C2H5 adsorbate on the Al termination of θ-CuAl2(001) with an existing nitrogen adlayer of 10.9 atoms nm⁻², lateral cell area: 1.46 nm² by r2SCAN+rVV10//rev-vdW-DF2 (remark: the same calculation in rev-vdW-DF2 missed its lab check on clean surfaces; the surface itself rearranges; may include a further rebuilding of the surface) → formation energy (reference species: CH4(g), H2(g)) 1.28 eV, ΔΔE_ads vs. clean surface (positive = weaker binding) 0.27 eV
CH3CCHCCH3 adsorbate on the Al/Sc-terminated Al3Sc(111) facet by optB88-vdW//rev-vdW-DF2 (remark: the same calculation in rev-vdW-DF2 missed its lab check) → formation energy (reference species: CH4(g), H2(g)) 3.86 eV